DFT results

At the PBE0-D3(BJ) level, gaseous PtF4 (remark: spin-orbit coupling is treated only roughly) shows a static dipole moment of 0.00 D, an orbital energy of the HOMO, ε<sub>HOMO</sub> of -9.90 eV, a theoretical HOMO–LUMO energy gap of 2.74 eV, a zero-point energy (ZPE) of 22.8 kJ mol⁻¹ and a standard molar entropy S°_m(298 K) of 329 J/(mol K).
According to scalar-relativistic r²SCAN, a two-atom system of uncharged He and Ga in free space (for the lowest state found, signed by the polarity of the gallium end) has a dipole moment with the atoms 0.07 Å apart of -0.08 D, a dipole moment with the atoms 0.1 Å apart of -0.01 D, a dipole moment with the atoms 0.125 Å apart of 0.06 D, a dipole moment with the atoms 0.15 Å apart of 0.12 D, a dipole moment with the atoms 0.2 Å apart of 0.15 D and a dipole moment with the atoms 0.25 Å apart of 0.12 D.